Computed values

r2SCAN+rVV10 predicts that a shorted capacitor of polar (Pca21) Hf0.5Zr0.5O2 (001) on Ti-ended TiN(111) and under RuAl(110) (8 cation planes thick, ordered alloy, rock-salt TiN and CsCl-type RuAl strained to fit the film, abrupt single-domain model, polarization counted from cubic fluorite, polarized away from the top interface, at the interface that the polarization points away from) (remark: not checked against measurements; the film became distorted at an interface) has an areal density of Zr(film)–Ru(electrode) contacts of 6.3 per nm², a shortest distance from a film zirconium atom to an electrode ruthenium atom of 2.67 Å, an average Zr(film)–Ru(electrode) bond length of 3.21 Å, an areal density of Hf(film)–Ru(electrode) contacts of 6.3 per nm², a shortest distance from a film hafnium atom to an electrode ruthenium atom of 2.72 Å and an average Hf(film)–Ru(electrode) bond length of 3.28 Å.